- PtCoNiSi6 in Imm2: PET-OMat-S (machine-learned potential) formation energy -0.43 eV per atom
- WC-type MoN in P-6m2: optB88-vdW (remark: doubtful: it includes the strain energy of another functional's geometry) ΔE relative to P63mc 97.58 meV per atom